Pd4AuIn (C2/m), at 6 GPa by r²SCAN+SOC -> near-Fermi-level density of states (DOS, window half-width ≈ 0.2 eV) 0.405 states/eV per atom
SrPt3Ga4 (P4/mmm) by DFT-LDA -> near-Fermi-level density of states (DOS, window half-width ≈ 0.2 eV) 0.444 states/eV per atom
AgInGeTe4 (I-4) by DFT (PBEsol) -> θ_D from the mean sound velocity 150.1 K
divanadium pentasulfide (P2_1/m) by PBE0 -> calculated band gap 0.98 eV